Calculated properties

## MgMnSi$_2$O$_6$ [C2/c, monoclinic]
r2SCAN+U results
mass per unit volume: 3.52 g cm⁻³
energy relative to competing phases: -9 meV per atom
lab value: MgMnSi2O6 (kanoite, P21/c): density 3.6 g/cm³ (calculated from X-ray cell, natural Mn1.02Mg0.88Fe0.10)

## Li3MnCu2 [Pmmn]
r²SCAN results
mass per unit volume: 3.82 g cm⁻³
cohesive energy per atom: 2.57 eV per atom
density of states at the Fermi level: 0.329 per eV per atom

## cubic NO$_2$
r2SCAN+D4 results
mass per unit volume: 2.01 g cm⁻³
energy relative to competing phases: -67 meV per atom
lab value: density 1.979 g/cm³ (solid, 78 K)

## CrThN$_2$H [P4$_2$/mnm, tetragonal]
r2SCAN+rVV10 results
mass per unit volume: 9.31 g cm⁻³
energy relative to competing phases: 118 meV per atom
cohesive energy per atom: 5.56 eV per atom
density of states at the Fermi level: 0.25 per eV per atom

## Cs4AuCl3 [Pm-3m]
r²SCAN results
mass per unit volume: 3.93 g cm⁻³
energy relative to competing phases: 23 meV per atom
cohesive energy per atom: 3.01 eV per atom

## Mn$_5$Co$_3$Sb$_4$ [P$\bar{4}$3m, cubic]
r²SCAN results
mass per unit volume: 7.69 g cm⁻³
energy relative to competing phases: 65 meV per atom
cohesive energy per atom: 3.51 eV per atom
density of states at the Fermi level: 0.35 per eV per atom

## ordered ZrI$_{0.5}$Br$_{1.5}$ [Pm, monoclinic]
r2SCAN+rVV10 results
mass per unit volume: 5.67 g cm⁻³
energy relative to competing phases: 35 meV per atom
cohesive energy per atom: 4.34 eV per atom

## Na$_2$FeGeS$_4$ [I$\bar{4}$, tetragonal]
r²SCAN results
mass per unit volume: 2.73 g cm⁻³
energy relative to competing phases: 14 meV per atom
cohesive energy per atom: 3.69 eV per atom

## InIrS3 [Fddd], no spin
r²SCAN results
mass per unit volume: 6.63 g cm⁻³
cohesive energy per atom: 4.26 eV per atom

## LuSF [P63/mmc]
GGA-PBE results
mass per unit volume: 6.57 g cm⁻³
energy relative to competing phases: 40 meV per atom
cohesive energy per atom: 5.67 eV per atom
lab value: density 6.73 g/cm³ (hexagonal β, X-ray density)

## lanthanum osmium iodide La6OsI10 [P-1]
r2SCAN+rVV10 results
mass per unit volume: 5.39 g cm⁻³
energy relative to competing phases: -8 meV per atom
cohesive energy per atom: 4.37 eV per atom

## LuAlSi [Cmcm]
GGA-PBE results
mass per unit volume: 6.85 g cm⁻³
energy relative to competing phases: -4 meV per atom
cohesive energy per atom: 4.64 eV per atom
density of states at the Fermi level: 0.29 per eV per atom

## ZrTiPb [I4/mmm, tetragonal]
r²SCAN results
mass per unit volume: 8.76 g cm⁻³
cohesive energy per atom: 4.69 eV per atom
density of states at the Fermi level: 0.54 per eV per atom

## SrCa$_2$As$_2$ [P$\bar{3}$m1, trigonal]
r²SCAN results
mass per unit volume: 3.45 g cm⁻³
energy relative to competing phases: -41 meV per atom
cohesive energy per atom: 3.74 eV per atom

## Cu5Ti2I13 [P1]
r2SCAN+rVV10 results
mass per unit volume: 5.43 g cm⁻³
energy relative to competing phases: 39 meV per atom
cohesive energy per atom: 2.95 eV per atom

## B2 ScRh [Pm$\bar{3}$m, cubic]
r²SCAN results
mass per unit volume: 7.42 g cm⁻³
cohesive energy per atom: 5.81 eV per atom
density of states at the Fermi level: 0.27 per eV per atom